Calculated properties

Compound	Space group	Theory	Result
Ti3MnPd2Al3	P-62m	r2SCAN	mean Bader charge on titanium atoms 1.14 e; mean Bader charge on manganese atoms -1.83 e; mean Bader charge on palladium atoms -1.96 e; mean Bader charge on aluminum atoms 0.77 e
ZrPt5Zn4	P4/mmm	r2SCAN	mean Bader charge on zirconium atoms 1.64 e; mean Bader charge on platinum atoms -0.86 e; mean Bader charge on zinc atoms 0.67 e
ordered Rb0.5K1.5SeO3	P-3	r2SCAN	mean Bader charge on rubidium atoms 0.86 e; mean Bader charge on potassium atoms 0.87 e; mean Bader charge on selenium atoms 1.93 e; mean Bader charge on oxygen atoms -1.22 e
Ti4MnGa3	Pmm2	r2SCAN	mean Bader charge on titanium atoms 1.11 e; mean Bader charge on manganese atoms -0.91 e; mean Bader charge on gallium atoms -1.17 e
C10H20MnO12	P-1	r2SCAN+U+rVV10	mean Bader charge on manganese atoms 1.61 e; mean Bader charge on hydrogen atoms 0.42 e; mean Bader charge on carbon atoms 0.52 e; mean Bader charge on oxygen atoms -1.26 e
Ni4AlAs3	P-6m2	r2SCAN	mean Bader charge on nickel atoms -0.34 e; mean Bader charge on aluminum atoms 1.89 e; mean Bader charge on arsenic atoms -0.18 e
Sc3Ni4	R-3	r2SCAN	mean Bader charge on scandium atoms 1.50 e; mean Bader charge on nickel atoms -1.13 e
BaTh2NpN5	Immm	r2SCAN	mean Bader charge on barium atoms 1.43 e; mean Bader charge on thorium atoms 2.36 e; mean Bader charge on neptunium atoms 2.21 e; mean Bader charge on nitrogen atoms -1.67 e